{"formula": "Ni(C2H5)Cl* → NiCl* + C2H5* on Al-terminated Ni2Al3(10-11)", "xc": "rev-vdW-DF2", "remark": "this method missed its lab check", "activation barrier from the adsorbed reactant [eV]": 0.53}
{"formula": "elementary step N2O* → NO* + N* on Ru(0001) precovered with 1.9 cyclopentadienyl groups per nm²", "case": "lateral cell area: 1.59 nm²", "xc": "RPBE//rev-vdW-DF2", "activation barrier from the adsorbed reactant [eV]": 0.12, "reverse activation barrier from the separately adsorbed products [eV]": 2.15, "energy of the transition state relative to the gas-phase reactant [eV]": -0.21}
{"formula": "reaction NiH(tmeda)Cl* → Ni(tmeda)Cl* + H* on Al-terminated NiAl(100)", "case": "tmeda: tetramethylethylenediamine", "xc": "r2SCAN+rVV10//rev-vdW-DF2", "remark": "the same calculation in rev-vdW-DF2 missed its lab check", "activation barrier from the adsorbed reactant [eV]": 0.61}
{"formula": "surface reaction CH3CH(CH3)OH_ads → CH3CH(CH3)O_ads + H_ads on Ir(111) with 7.8 × 10¹⁴ cm⁻² of preadsorbed CO", "case": "lateral cell area: 1.03 nm²", "xc": "rev-vdW-DF2", "remark": "this method missed its lab check on clean surfaces' barriers; the layer rearranges into a higher form than its reference, and a lower one may exist", "activation barrier from the adsorbed reactant [eV]": 0.77, "energy of the transition state less that on the clean surface, both relative to the gas [eV]": 0.42}
{"formula": "decomposition of surface-bound CH3CH2CH2CH to surface-bound CH3CH2CH2C and hydrogen adatom on Rh(100)", "xc": "rev-vdW-DF2", "remark": "this method missed its lab check", "activation barrier from the adsorbed reactant [eV]": 0.03}
{"formula": "RuH(PF3)4* → RuH(PF3)3* + PF3* on Al/Ru-terminated RuAl(110)", "xc": "r2SCAN+rVV10//rev-vdW-DF2", "remark": "the same calculation in rev-vdW-DF2 missed its lab check; a lower path, on which other bonds change too, may exist; the slab's lower magnetic state isn't used", "activation barrier from the adsorbed reactant [eV]": 0.45}
{"formula": "reaction AlCl3* → AlCl2* + Cl* on Al-terminated θ-CuAl2(001) precovered with 2.2 dmap per nm²", "case": "1.83 nm² cell, dmap: 1-dimethylamino-2-propoxide", "xc": "optB88-vdW//rev-vdW-DF2", "remark": "the same calculation in rev-vdW-DF2 missed its lab check on clean surfaces' barriers; the surface itself rearranges; the layer rearranges into a higher form than its reference, and a lower one may exist", "activation barrier from the adsorbed reactant [eV]": 0.57}